Computed values

rev-vdW-DF2 predicts that Al(CH3CH(CH2)CH3)Cl2(ads) on RuAl(110) terminated by a mixed Al/Ru layer (remark: this method missed its lab check on binding energies) has a harmonic free energy of adsorption at 10 Pa and 200 °C of -1.15 eV, a harmonic free energy of adsorption at 10 Pa and 300 °C of -0.86 eV and a harmonic free energy of adsorption at 10 Pa and 400 °C of -0.57 eV.
rev-vdW-DF2 gives the band of the C-C stretch of CH3 bonded to C (mixed with the N-C stretch of CH2 bonded to C and N; the 3rd highest in wavenumber of 3 such; one mode per cell) at the reacting site after the step Hf(NEtMe)4 → Hf(NEtMe)3* + NEtMe* on pristine (0001) face of beta-Si3N4 (cell covering 1.5 square nanometres) (remark: the product may have lower forms) an average interatomic distance in the bonds that stretch of 1.531 Å.
r2SCAN with a full core hole predicts that an O atom (neighbours Ga at 1.82 Å (which has 4 O), Ga at 1.96 Å (3 O), In at 2.10 Å (5 O); 2.35 Å from the defect) at an O vacancy (charge 0; the missing O was bonded to 1 In and 2 Ga; nearest metals Ga at 1.5 Å, In at 1.9 Å, Ga at 2.4 Å, In at 3.2 Å and Ga at 3.6 Å) in amorphous In-Ga oxide (In:Ga = 1:2) (1 eV broadening, energy scale calibrated to ZnO's measured peak) (remark: not checked against measurements; a learned potential made the glass) has a X-ray absorption cross-section σ at O K-edge peak 1 of 2 of 0.98 Mb and a maximum cross-section σ_max of O K-edge absorption peak 2 of 2 of 1.04 Mb.
LDA predicts that HfO2 in the polar orthorhombic Pca2_1 structure with Ca replacing 3.12% of the cations and O vacancies on 1.56% (compensating) and 3.12% (uncompensated) of the O sites (mechanically free, single Hf31CaO61 SQS, monodomain, long axis as 1, polarization as 3, sign of P taken from the fluorite reference) (remark: not checked against measurements) has a piezoelectric tensor component e33 of -1.60 C/m2, a piezoelectric tensor component e31 of -0.99 C/m2, a piezoelectric tensor component e32 of -1.29 C/m2, a piezoelectric tensor component e15 of -0.11 C/m2 and a piezoelectric tensor component e24 of 0.64 C/m2.
r2SCAN predicts that Si3Ge (P-4m2) with Te on 0.694% of the Si sites (2.5×10²⁰ cm⁻³) (ordered alloy, periodic array of neutral dopants, site beside 2 Si and 2 Ge, at the undoped r2SCAN lattice, site symmetry mm2, no spin-orbit coupling) (remark: not checked against measurements; another form is close in energy, and other methods may prefer it; its carriers are neither clearly free nor bound) has a theoretical doped-minus-undoped band gap difference using the host-like band edges of -0.019 eV.
HSE06 on r2SCAN geometries predicts that an O atom (bonded to 1 In, 1 Ga and 2 Zn at 1.90 to 2.25 Å) in amorphous In-Ga-Zn oxide (In:Ga:Zn = 1:1:4) (defect-free, quenched sample 6) (remark: such values missed their lab check; a learned potential made the glass) has a ¹⁷O C_Q of 3.11 MHz.
TASK predicts that H_i near the SiO2/4H-SiC(11-20) interface (0.1 Å inside a-SiO2 from interface 1, coordinated by 1 C (q = +1) or 2 Si (q = -1)) (remark: one site in one model; its depth differs with its charge; the same calculation in HSE06 missed its lab check) has an E_t − E_v (0/-1), 4H-SiC of 2.14 eV.
rev-vdW-DF2 predicts that SiH3CH3_ad on the CoSi(100) facet terminated by both Co and Si and already bearing CO at a surface density of 3.4 nm⁻² (1.17 nm² of surface per periodic cell) (remark: this method missed its lab check on clean surfaces) has an adsorption energy (negative values indicate binding) of -1.41 eV.
HSE06//r2SCAN+rVV10 predicts that the removal of one surface atom as InF(g) on F-covered InP(110) at a coverage of 20.4 F atoms/nm², starting from the clean surface (simulation cell with a 1.47 nm² cross-section parallel to the surface) (remark: not checked against measurements; a rebuilt layer, which a real surface needn't reach; an upper bound) has a lowest removal energy found among the sites, with any ligands supplied by the surface of 3.81 eV.
PBEsol gives the band of the bend of OH bonded to Si (mixed with the Si-O stretch of OH bonded to Si; motion of the slab's own bonds; the lower in wavenumber of 2 such; 2 modes per cell) at the reacting site before the step O-Hf(C5H5)(OH)2* + H2O → O-Hf(OH)3* + CpH (earlier: HfCp(NMe2)3 binds at O-H and loses NMe2 as HNMe2, then H2O replaces the grafted group's NMe2 with OH, releasing HNMe2 (twice)) on SiO2(101) (α-cristobalite, 4.9 single silanols/nm²) (cell covering 1.6 square nanometres) (remark: not checked against measurements; rough, from few k-points) an in-plane IR intensity per cell (x + y) of 100 km/mol.
HSE06 gives interstitial oxygen near the interface between GeO2 and Ge(001) (a-GeO2 side, 5.2 Å from interface 1, nearest neighbors 1 Ge and 1 O (q = 0), 2 Ge (q = -2)) (remark: one site in one model; the defect moves or rebonds away from this site; its depth differs with its charge; this method missed its lab check) a (0/-2) charge transition level above the Ge VBM of 0.24 eV, an energy from the 0/-2 defect level up to the conduction band minimum of germanium of 0.43 eV, a Fermi level above the amorphous GeO2 VBM at which charge states 0 and -2 have equal formation energy of 3.64 eV and a depth of the (0/-2) defect level below the conduction band edge of amorphous GeO2 of 1.55 eV.
r2SCAN+rVV10 predicts that the ligand transfer O* + Htfac → O-H* + tfac* (tfac = trifluoroacetylacetonate), which hands tfac to a top Sn atom (originally bonded to 5 O) on bare rutile SnO2(110) (1.29 nm² cell) (remark: sensitive to the slab's thickness) has a length of the newly formed O-Sn bond in the product of 2.09 Å and a length of the newly formed H-O bond in the product of 0.97 Å.